Computed values

* YCo2Si2 (#139): hybrid DFT (HSE06) (remark: not checked against measurements) ballistic conductance per area (across the (001) plane) 0.618 ×10¹⁵ S/m², ballistic conductance per area (across the (100) plane) 0.381 ×10¹⁵ S/m², ballistic conductance per area (across the (110) plane) 0.365 ×10¹⁵ S/m², ballistic conductance per area (across the (101) plane) 0.425 ×10¹⁵ S/m², ballistic conductance per area (across the (111) plane) 0.392 ×10¹⁵ S/m², ballistic conductance per area (mean over all planes) 0.467 ×10¹⁵ S/m²
* vacant O site in amorphous In–Ga–Zn oxide (In:Ga:Zn = 2:1:3), number of atoms: 162, sample index: 2: HSE06 (relaxed in HSE06) + transition-state theory with r²SCAN prefactors (remark: a learned potential made the glass; not checked against measurements; the highest saddle's energy is only estimated; corrected for the glass's own relaxation) log10 of the defect's diffusivity in cm²/s (at 300 °C, Fermi level at the conduction band minimum, with trapping at charge 0) -8.0
* the aqueous cleavage of the Si-N bond of Si(NH2)F2-N(SiH3)2 (a cluster model of silicon nitride) by OH⁻, 3 further explicit waters, etchant at 1 mol/L, associative path: r²SCAN-D4/SMD//B3LYP-D4 (remark: this method missed its lab check; ωB97M-V's Si-N barriers are far below those from measured etch rates) Gibbs energy barrier at 25 °C (largest rise from the reactants or any minimum reached first) 56.9 kJ/mol, log10 of the Eyring rate per bond in s⁻¹ (25 °C, 1 mol/L of etchant) 2.8
* baddeleyite-type hafnium oxide, copper-for-hafnium substitution, charge 0, spin 1/2, about C1 symmetry, nucleus: O with 3 Hf at 2.06 to 2.16 Å and 1 O at 2.35 Å, 2.35 Å from the atom with the most spin: hybrid DFT (HSE06) (remark: a lower, rearranged state exists) isotropic ¹⁷O hyperfine coupling a -35.8 MHz, axial ¹⁷O hyperfine coupling b (A∥ = a + 2b) -31.1 MHz, quadrupole coupling eQVzz/h of ¹⁷O -2.36 MHz, field-gradient asymmetry η 0.46, net spin on the atom (in its Voronoi cell) 0.181 electrons, net s spin on the atom (in its PAW sphere) 0.006 electrons
* diamond cubic silicon (#227), interstitial ruthenium, ground-state structure at each charge state q: DD-r²SCAN (remark: the spin is unsure) lowest principal value of the elastic dipole (positive if it expands the crystal) (charge +1, Fermi level at the valence band top) 0.3 eV, middle principal value of the elastic dipole (positive if it expands the crystal) (charge +1, Fermi level at the valence band top) 0.3 eV, highest principal value of the elastic dipole (positive if it expands the crystal) (charge +1, Fermi level at the valence band top) 3.7 eV
* wurtzite Al0.67Sc0.33N with 2.08% Ca and 2.08% Ti on the cation sublattice, relaxed lattice parameters and positions (zero stress), one Al30Sc16TiCaN48 SQS, no configurational averaging: DFT (r2SCAN) (remark: the same calculation in r2SCAN+rVV10 missed its lab check) electromechanical coupling kt² 20.9 %
* the reaction MoI4* + SiH3* → MoI3* + SiH3I* on Si-terminated Mo3Si(110): optB88-vdW//rev-vdW-DF2 (remark: this method puts whole depositions too far uphill) reaction energy (each species adsorbed separately) -0.60 eV
* product complex of the gas-phase ligand exchange Mo(CH2CHCH2)Cp(CO)2 + Si2H6 → MoHCp(CO)2 + CH2CHCH2SiH2SiH3, calculated as a singlet: PBE0-D3(BJ)//ωB97X-D3(BJ) (remark: not checked against measurements) enthalpy at 298 K relative to the separated reactants -10.3 kJ/mol